Calculated properties

When gaseous Li(triaz) (triaz: 1,3-diisopropyltriazenido) is calculated with PBE0-D3(BJ), the interatomic distance between the central lithium atom and the nitrogen atom of the ligand is 1.889 angstrom, the q(Li) of the central atom, IAO is 0.75 e and the Bader charge of the central Li atom is 0.91 e.